First-principles data

clean (0001) facet of Ru, reaction C2F3O2* → C2F3O* + O* at a full inhibitor layer of CF3COOH (bound by CF3COOH → C2O2F3* + ½ H2; 6.3 per nm²), 1.57 nm² surface unit cell
functional: transition-state theory on optB88-vdW//r²SCAN+rVV10
remark: r2SCAN+rVV10 missed its lab check on layers' densities and losses; faster ways of decomposing weren't searched; the loss may only thin the layer; the product can fall back, so it assumes a further step that takes 1 s; the products may lie far above their lowest places
base-10 logarithm of the per-site net rate in s⁻¹ at 150 °C, assuming no competing reactions: -10.8
base-10 logarithm of the per-site net rate in s⁻¹ at 250 °C, assuming no competing reactions: -8.7
base-10 logarithm of the per-site net rate in s⁻¹ at 350 °C, assuming no competing reactions: -7.3
base-10 logarithm of the per-site net rate in s⁻¹ at 450 °C, assuming no competing reactions: -6.3

breaking of the Si-O bond in a cluster model of SiO2, Si(OH)2F-OSiH3, on reaction with OH⁻ in the aqueous phase, with 3 extra explicit water molecules and 1 M etchant, via an associative route
functional: PBE0-D3(BJ)/SMD//B3LYP-D4
remark: this method missed its lab check
ΔG_RC relative to isolated reactants (T = 25 °C): -29.9 kJ mol⁻¹
ΔG(separated reactants → TS1) for Si-O formation with 2 H transfers at 25 °C: 28.7 kJ mol⁻¹
ΔG_IM relative to the sum of the isolated reactants (adduct intermediate, T = 25 °C): -20.5 kJ mol⁻¹
ΔG(isolated reactants → transition state 2) for cleavage of the Si–O bond at 25 °C: 8.5 kJ mol⁻¹
ΔG of the product complex vs. separated reactants (25 °C): -29.6 kJ mol⁻¹

wurtzite InN (P63mc), interstitial Ru
functional: r²SCAN
distance between Ru and its nearest neighbor N in the +4 charge state: 1.90 angstrom
distance between Ru and its nearest neighbor N in the +3 charge state: 1.88 angstrom
distance between Ru and its nearest neighbor N in the +2 charge state: 2.30 angstrom

polar o-Hf0.5Zr0.5O2 with 12.5% of the cations replaced by Sn, zero stress, single Hf14Zr14Sn4O64 SQS, single domain, axis 1 ∥ long axis, axis 3 ∥ P (fluorite reference)
functional: r²SCAN+rVV10
remark: not checked against measurements
elastic stiffness coefficient c11 (Voigt notation): 302 GPa
elastic stiffness coefficient c22 (Voigt notation): 387 GPa
elastic stiffness coefficient c33 (Voigt notation): 369 GPa
elastic stiffness coefficient c23 (Voigt notation): 116 GPa
elastic stiffness coefficient c13 (Voigt notation): 67 GPa
elastic stiffness coefficient c12 (Voigt notation): 117 GPa

a-Ga-Zn-O (cation ratio Ga:Zn = 2:1), O atom (bonded to 1 Ga and 2 Zn; to 1 Ga and 3 Zn without the defect; 2.58 Å from the defect) at interstitial H (charge +1; as a hydroxyl; nearest metals Ga at 2.4 Å, Ga at 2.5 Å, Zn at 2.8 Å, Zn at 2.9 Å and Zn at 3.3 Å)
functional: HSE06 on r²SCAN geometries
remark: such values missed their lab check; a learned potential made the glass; includes a lasting rearrangement of the glass
¹⁷O QCC (C_Q): 5.13 MHz

α-cristobalite SiO2(101) with 4.9 single silanols per nm², etch step (*O)2(*S)SiF + HF(g) + HF(g) → (*O)2SiF2 + *SH + HF(g) (HF breaking the Si-S back bond, with a second HF as the proton's relay; S in place of one of the site's O neighbours), 1.63 nm² cell
functional: HSE06-D3(BJ)//r²SCAN+rVV10 with a CCSD(T) cluster correction
remark: r2SCAN+rVV10 missed its lab check on barriers
forward barrier from the adsorbed state: 1.73 eV
TS energy relative to isolated reactants: 0.70 eV
backward activation energy E_a,b (adsorbed products as reference): 1.01 eV

near-interfacial V_O defect with one F atom added, a-Al2O3 on a-In3GaZn2O8, depth in a-In3GaZn2O8 = 0.4 Å, relative to interface 1
functional: HSE
remark: one site in one model; not checked against measurements
E_b(F) at constant q = +1 (vs. free F atom, E_b > 0 means bound): 6.20 eV

Si(100)-(2×1):H with one H per dimer atom, etch step (*O)2(*SiH)SiH + H(g) → (*O)(*SiH)SiH• + *OH (H• breaking the Si-O back bond, from the O side; O inserted in two of its back bonds), 1.18 nm² supercell
functional: HSE06-D3(BJ)//r²SCAN+rVV10
remark: its k-points omit Γ, so the gap may be too wide
calculated band gap of the thin slab before the reaction step, including surface states: 2.23 eV
E_HOMO − E_vac of the slab before reaction: -5.53 eV
pre-reaction lowest unoccupied energy level of the slab with respect to vacuum: -3.29 eV
calculated thin-slab band gap including surface states after the reaction step and removal of any gaseous product: 1.94 eV
E_HOMO − E_vac of the slab (after the step, any gaseous product desorbed): -5.40 eV
lowest unoccupied orbital energy ε_LUMO of the slab relative to E_vac (post-step, any volatile product removed): -3.46 eV

vacant Si site near the SiO2/4H-SiC interface, SiO2 on both polar faces, 3.8 Å deep in 4H-SiC from interface 2, SiO2 on the (000-1) C face, 4-fold C-coordinated site
functional: TASK
remark: one site in one model; one charge is only metastable; the same calculation in HSE06 missed its lab check
Fermi level above the 4H-SiC VBM at which charge states -3 and -4 have equal formation energy: 3.13 eV

HfC (Fm-3m), Cu on C's site, rich limits set by the pure elements or spontaneous vacancies, ignoring other compounds
functional: r²SCAN
remark: not checked against measurements
Cu impurity formation energy in the Hf-rich limit, referenced to bulk Cu: 2.19 eV
Cu impurity formation energy in the C-rich limit, referenced to bulk Cu: 3.63 eV

hafnium oxide (HfO2) (P42/nmc), Sc_Hf
functional: r²SCAN
Bader charge on Sc for defect charge state q = +1: 2.13 e
Bader charge on Sc for defect charge state q = -1: 2.13 e

PtAl (P213), substitutional C (C_Pt) in the off-centre configuration
functional: r²SCAN
relaxation volume in a 216-site supercell: -1.4 Å³
nearest defect atom–Al distance: 2.05 angstrom
distance of the C defect atom from the centre of its site: 1.19 angstrom
Bader net charge of the carbon atom forming the defect: -1.81 e

surface reaction MoO(HCl)NCl3(ads) → MoONCl3(ads) + HCl(ads) on Mo/N-terminated β-Mo2N(001)
functional: harmonic transition-state theory on optB88-vdW//rev-vdW-DF2
remark: the same calculation in rev-vdW-DF2 missed its lab check on barriers; a lower minimum than the products' lies just after the saddle; only an estimate, as no saddle converged
log10 k_b (s⁻¹ per site, unit coverages) at 300 °C: 9.2

aqueous conversion of [In(C2H3O3)(H2O)4]²⁺ (octahedral, singlet, ligand bound by 1 alcohol OH and 1 carboxyl O, protonated at coordinated alcohol O) to [In(C2H3O3)(H2O)5]²⁺ (pentagonal bipyramidal, singlet, ligand bound by 2 carboxyl O, protonated at alcohol O), balanced by liquid water; ligand, in any protonation state: glycolate
functional: LC-ωPBE-D3(BJ)/SMD//B3LYP-D4 with no outer waters
remark: not checked against measurements
standard ΔG at 25 °C: 9.0 kJ mol⁻¹

Sr–Te pair (neutral atoms, isolated), lowest-energy electronic solution found, classical scattering integral over the repulsive part of the pair potential, energy as E_CM
functional: scalar-relativistic Hartree-Fock
remark: not checked against measurements
MTCS at 100 eV: 5.86 Å²
MTCS at 300 eV: 3.51 Å²
MTCS at 1000 eV: 1.88 Å²
MTCS at 3000 eV: 0.992 Å²

porous OSG low-k dielectric (SiCOH) with Si:CH3 = 3:2 (represented by Si27C18O45H54), one NH3 molecule
functional: r²SCAN+rVV10
remark: not checked against measurements; the glass is a bond-switching model
energy of solution at the energetically preferred site (w.r.t. the free gas, negative means bound, median of 5 model cells): -0.38 eV
median solution energy over 5 cells with zero-point correction (most favourable site in each, relative to the free gas, negative if bound): -0.33 eV

dissociative step NiCl → Ni + Cl with all species adsorbed on Ni/Si-terminated NiSi(111)
functional: r²SCAN+rVV10//rev-vdW-DF2
remark: this method puts whole depositions too far uphill
Δ_rE for separately adsorbed species: -0.16 eV

o-Hf0.5Zr0.5O2(100)/a-SiO2 heterostructure, Zr atom (bonded to 6 O at 2.05 to 2.46 Å; 2.1 Å from the defect's centre; 3.6 Å into the orthorhombic Hf0.5Zr0.5O2 from the interface) at an O vacancy (charge -2; 1.8 Å into the orthorhombic Hf0.5Zr0.5O2 from the interface) in a stack
functional: r²SCAN ΔSCF on HSE06 geometries
remark: atoms' shifts narrowly missed their lab check; one small model of the interface; the alloy is an ordered stand-in
Zr 3d binding energy shift with respect to the same atom without the defect: -2.36 eV

wurtzite AlN with In on 50% of the cation sites, stress-free, one quasi-random Al24In24N48 cell, lowest unconstrained path found for polarization reversal in 48 formula units
functional: r²SCAN
remark: not checked against measurements
switching barrier E_b: 90.6 meV per formula unit

freestanding (010)-oriented ZrO2 thin film 6 cation layers thick, cut from the ferroelectric orthorhombic Pca2_1 phase, polar axis: c, surface substitution: one O by 2 F, substitutions per face: 2, cell area: 27 Å²
functional: HSE06 on r²SCAN+rVV10 geometries
remark: not checked against measurements
total energy of the corresponding bulk phase relative to the bulk m-phase (P21/c): 62.7 meV per cation

dissociative attachment of a free electron to WF3Cl3 (gas phase, products WF2Cl3⁻ and F)
functional: r²SCAN-D4//ωB97X-D3(BJ)
remark: not checked against measurements
0 K thermochemical threshold energy: 1.72 eV

gas-phase ion-pair dissociation e⁻ + IrOF4 → IrF4⁻ + O⁺ + e⁻
functional: B2GP-PLYP-D3(BJ)//ωB97X-D3(BJ)
remark: not checked against measurements
0 K thermochemical threshold energy: 12.41 eV

the gas-phase dissociative ionization e⁻ + AlCl2(dmp) → AlCl2⁺ + dmp + 2 e⁻, dmp: 3-dimethylaminopropyl
functional: r²SCAN-D4//ωB97X-D3(BJ)
remark: not checked against measurements
0 K thermochemical threshold energy: 12.40 eV

GaAs(110) with OH on every surface Ga and H on every surface As, one per atom, reaction O-H* + HfCl4 → O-HfCl3* + HCl (first ligand exchange), surface cell area 1.35 nm²
functional: transition-state theory on rev-vdW-DF2//r²SCAN+rVV10
remark: r2SCAN+rVV10 missed its lab check on barriers; the products lie above the transition state
log₁₀ of the first-order rate constant for reaction from the adsorbed state, in s⁻¹, at 100 °C: 7.5
log₁₀ of the first-order rate constant for reaction from the adsorbed state, in s⁻¹, at 200 °C: 8.7
log₁₀ of the first-order rate constant for reaction from the adsorbed state, in s⁻¹, at 300 °C: 9.4
log₁₀ of the first-order rate constant for reaction from the adsorbed state, in s⁻¹, at 400 °C: 9.9